At the r2SCAN0 level, C$_2$N$_2$Te$_3$ in Pnma shows a computed bandgap energy of 3.10 eV.
According to AM05, MgAg$_2$ZrSe$_4$ (magnesium silver zirconium selenide) in I-4 (+3.6% (001) biaxial strain) has a hole conductivity effective mass (directional harmonic mean) of 1.071 mₑ.
According to optB88-vdW, Mo$_3$PtB$_4$ (molybdenum platinum boride) in Pmmm (uniaxial [100] strain of +1.5%) has an average DOS within approximately ±0.2 eV of the Fermi level of 0.492 states/eV per atom.
At the DFT-LDA level, ZrCo5 in Cmmm (remark: doubtful: it includes the strain energy of another functional's geometry) shows a total energy with respect to the F-43m structure of 34.21 meV atom⁻¹.
At the PET-OMat-S (machine-learned potential) level, RuIrCo intermetallic in P3m1 shows a volume of 13.2 Å³ per atom.
At the r²SCAN level, Sn$_3$SiO$_8$ in I-42m shows a m$_e$* of 0.22 mₑ.
At the rVV10 level, C$_{18}$H$_{16}$N$_2$O$_4$ in P-1 (remark: doubtful) shows a hole conductivity effective mass (directional harmonic mean) of 4.456 mₑ.
At the r²SCAN level, LaTlS$_2$ (lanthanum thallium sulfide) in R-3m shows a hole conductivity effective mass (directional harmonic mean) of 0.435 mₑ, a Hill-averaged shear modulus G$_H$ of 22.63 GPa, a Young's modulus (Voigt–Reuss–Hill average) of 57.95 GPa, a second-order elastic constant C$_{11}$ of 81.62 GPa and a second-order elastic constant C$_{12}$ of 27.74 GPa.